{"formula": "Hf2TiPd9", "sg": "P4/mmm", "xc": "r2SCAN meta-GGA", "titanium electric field gradient (Vzz) [×10²¹ V/m²]": 1.72, "electric field gradient asymmetry η at the titanium nucleus": 0.00, "magnitude of CQ(Ti) [MHz]": 10.3, "highest Ti NQR frequency [MHz]": 2.21}
{"formula": "CrBaCl4", "sg": "C2/m", "xc": "r2SCAN+U+rVV10", "barium electric field gradient (Vzz) [×10²¹ V/m²]": -2.16, "electric field gradient asymmetry η at the barium nucleus": 0.05, "magnitude of CQ(Ba) [MHz]": 12.3, "highest Ba NQR frequency [MHz]": 6.16, "chromium electric field gradient (Vzz) [×10²¹ V/m²]": -0.21, "electric field gradient asymmetry η at the chromium nucleus": 0.30}
{"formula": "TiZrHf2N", "sg": "P4/mmm", "xc": "r2SCAN meta-GGA", "nitrogen electric field gradient (Vzz) [×10²¹ V/m²]": 0.60, "electric field gradient asymmetry η at the nitrogen nucleus": 0.00, "magnitude of CQ(N) [MHz]": 0.298, "highest N NQR frequency [MHz]": 0.223}
{"formula": "PdY2La", "sg": "Cmcm", "xc": "r2SCAN meta-GGA", "lanthanum electric field gradient (Vzz) [×10²¹ V/m²]": -7.99, "electric field gradient asymmetry η at the lanthanum nucleus": 0.22, "magnitude of CQ(La) [MHz]": 39.8, "highest La NQR frequency [MHz]": 8.48, "yttrium electric field gradient (Vzz) [×10²¹ V/m²]": 1.52, "electric field gradient asymmetry η at the yttrium nucleus": 0.61}
{"formula": "CrAlGa2O6", "sg": "R3", "xc": "r2SCAN+U", "aluminum electric field gradient (Vzz) [×10²¹ V/m²]": 0.25, "electric field gradient asymmetry η at the aluminum nucleus": 0.01, "magnitude of CQ(Al) [MHz]": 0.903, "highest Al NQR frequency [MHz]": 0.271, "chromium electric field gradient (Vzz) [×10²¹ V/m²]": 0.152, "electric field gradient asymmetry η at the chromium nucleus": 0.05}
{"formula": "Sc6Sb3AsSe2", "sg": "C2/m", "xc": "r2SCAN meta-GGA", "arsenic electric field gradient (Vzz) [×10²¹ V/m²]": -0.84, "electric field gradient asymmetry η at the arsenic nucleus": 0.09, "magnitude of CQ(As) [MHz]": 6.33, "highest As NQR frequency [MHz]": 3.17, "selenium electric field gradient (Vzz) [×10²¹ V/m²]": -2.11, "electric field gradient asymmetry η at the selenium nucleus": 0.02}
{"formula": "SrPd2GeSi", "sg": "P4/nmm", "xc": "r2SCAN meta-GGA", "strontium electric field gradient (Vzz) [×10²¹ V/m²]": 1.92, "electric field gradient asymmetry η at the strontium nucleus": 0.00, "magnitude of CQ(Sr) [MHz]": 14.2, "highest Sr NQR frequency [MHz]": 2.36, "germanium electric field gradient (Vzz) [×10²¹ V/m²]": -10.8, "electric field gradient asymmetry η at the germanium nucleus": 0.00}
{"formula": "SnCeSr2O6", "sg": "P2_1/c", "xc": "r2SCAN meta-GGA", "strontium electric field gradient (Vzz) [×10²¹ V/m²]": -4.92, "electric field gradient asymmetry η at the strontium nucleus": 0.22, "magnitude of CQ(Sr) [MHz]": 36.3, "highest Sr NQR frequency [MHz]": 6.03, "cerium electric field gradient (Vzz) [×10²¹ V/m²]": 3.02, "electric field gradient asymmetry η at the cerium nucleus": 0.28}